{"formula": "Ruddlesden-Popper Sr3Fe2O6", "sg": "I4/mmm", "xc": "DFT-PBEsol", "remark": "not the ground state; without LO-TO splitting", "highest optical phonon frequency at Γ [cm^-1]": 560}